[r²SCAN] H on O's site in a stack of amorphous Ta2O5 between TiN(001) electrodes with 5.2 more O per nm², 2.3 Å from the electrode's outer plane at interface 1, at a site bonded to 1 Ta + 1 Ti, 8.6×10¹³ per cm² (remark: one site in one model; the defect moves or rebonds away from this site; includes a wider rearrangement of the stack; not checked against measurements): formation energy at the Fermi energy of the electrode, using H2 and O2 molecules as chemical potential references = 4.05 eV
[HSE] La replacing Si in a stack of amorphous HfO2 and amorphous SiO2 between TiN(001) electrodes, O excess 1.7 nm⁻², 3.5 Å from the electrode's outer plane at interface 2 (with the amorphous SiO2), in the amorphous SiO2, at a site bonded to 4 O, 8.6×10¹³ per cm² (remark: one site in one model; the defect moves or rebonds away from this site; includes another atom's leaving its site; a hybrid's energy for a metal is a doubtful reference; not checked against measurements): formation energy at the electrode's Fermi level (against double hcp La and Si) = -0.99 eV
[r²SCAN] Cl_O in the TiN(001)/a-HfO2/TiN(001) stack, 2.4 Å from the electrode's outer plane at interface 1, at a site bonded to 2 Hf + 1 Ti, 8.6×10¹³ per cm² (remark: one site in one model; includes a wider rearrangement of the stack; not checked against measurements): formation energy at the Fermi energy of the electrode, using Cl2 and O2 molecules as chemical potential references = 4.62 eV
[LAK] Si on Mo's site in a stack of monoclinic HfO2(010) between Mo(110) electrodes, in the electrode's outer plane at interface 1, at a site bonded to 10 Mo + 1 O, 9.4×10¹³ per cm² (remark: one site in one model; not checked against measurements): formation energy at the electrode's Fermi level (against Si and bcc Mo) = -0.46 eV
[LAK] N interstitial in a TiN(001)/amorphous ZrO2/TiN(001) stack containing 5.2 additional O per nm², 0.9 Å from the electrode's outer plane at interface 1, 8.6×10¹³ per cm² (remark: one site in one model; not checked against measurements): defect formation energy, E_F set by the metal electrode, μ from the total energy of the N2 molecule = 2.19 eV